Q: What does PET-MAD-S 1.6 (machine-learned potential) give for rhombohedral BeCd2Se4Zn in #160?
A: The E_f is -0.76 eV per atom.

Task: estimate the LDA result for rhombohedral AsIn4NP2 in #160.
Answer: density of states within about 0.2 eV of the Fermi energy 0.085 states/eV per atom

Task: estimate the r2SCAN result for rhombohedral KSSeY in #160.
Answer: crystallographic density D_x 3.617 g/cm³, mean distance to the closest neighbouring atom 2.914 Å, lattice constant a 4.118 Å, unit cell dimension c 22.41 Å and average of the 6 shortest interatomic distances from the K site 3.245 Å

Task: estimate the PET-OMat-S (machine-learned potential) result for YScAlN3 in P3m1 (-2% uniaxial strain along [0001]).
Answer: energy difference ΔE with respect to the unstrained lattice 5.414 meV per atom and axial stress under uniaxial loading (tensile positive) -7.481 GPa